DFT results

an isolated Sb atom adsorbed at the B-type ledge of Pt(111) (triangular microfacet geometry) was studied in RPBE, where its step attachment energy at the ascending step edge, relative to the terrace (negative if bound to the step) equals -0.312 eV.
Within r²SCAN+rVV10, a single Al adatom at an A step (with a square microfacet), with Cu in every second site of its edge, of Al(111) (remark: the added element's arrangement is assumed) is found to have a step attachment energy at the ascending step edge, relative to the terrace (negative if bound to the step) of -0.842 eV.
Within r²SCAN+rVV10, a single Au adatom at an A step (with a square microfacet) of Zr(0001) (remark: the slab's magnetism may be an artefact) is found to have a step attachment energy at the ascending step edge, relative to the terrace (negative if bound to the step) of -0.505 eV.
Within RPBE, a single Zn adatom at a densely packed step edge of Nb(110) (remark: the slab's magnetism may be an artefact) is found to have a step attachment energy at the ascending step edge, relative to the terrace (negative if bound to the step) of -0.482 eV.
a single Hf adatom at a densely packed step edge of Mo(110) was studied in DFT-PBEsol, where its step attachment energy at the ascending step edge, relative to the terrace (negative if bound to the step) equals -1.072 eV.
a single Au adatom at a densely packed step edge of V(110) was studied in DFT-PBEsol, where its step attachment energy at the ascending step edge, relative to the terrace (negative if bound to the step) equals -0.382 eV.
an isolated Bi atom adsorbed at the B-type ledge of Au(111) (triangular microfacet geometry) was studied in DFT-PBEsol, where its step attachment energy at the ascending step edge, relative to the terrace (negative if bound to the step) equals -0.583 eV.
an isolated Zr atom adsorbed at the B-type ledge of Rh(111) (triangular microfacet geometry) was studied in DFT-PBEsol, where its step attachment energy at the ascending step edge, relative to the terrace (negative if bound to the step) equals -0.834 eV.
a single Zn atom adsorbed at an A-type, square-microfaceted step of Ni(111) was studied in r²SCAN+rVV10, where its step attachment energy at the ascending step edge, relative to the terrace (negative if bound to the step) equals -0.769 eV.
Within DFT-PBEsol, an isolated Zr atom adsorbed at the B-type ledge of Cu(111) (triangular microfacet geometry) (remark: the adatom is metastable, as it's lower once it enters or rearranges the surface) is found to have a step attachment energy at the ascending step edge, relative to the terrace (negative if bound to the step) of -1.167 eV.
Within DFT-PBEsol, a single Ru atom adsorbed at an A-type, square-microfaceted step of Mg(0001) (remark: the adatom is metastable, as it's lower once it enters or rearranges the surface) is found to have a step attachment energy at the ascending step edge, relative to the terrace (negative if bound to the step) of -1.486 eV.
Within DFT-PBEsol, a single Ta adatom at a densely packed step edge of Ir(100) is found to have a step attachment energy at the ascending step edge, relative to the terrace (negative if bound to the step) of -0.388 eV.
a single Ni adatom at an A step (with a square microfacet) of Pd(111) was studied in RPBE (remark: the slab's magnetism may be an artefact), where its step attachment energy at the ascending step edge, relative to the terrace (negative if bound to the step) equals -0.727 eV.
Within DFT-PBEsol, a single Zn adatom at an A step (with a square microfacet) of Zn(0001) is found to have a step attachment energy at the ascending step edge, relative to the terrace (negative if bound to the step) of -0.854 eV.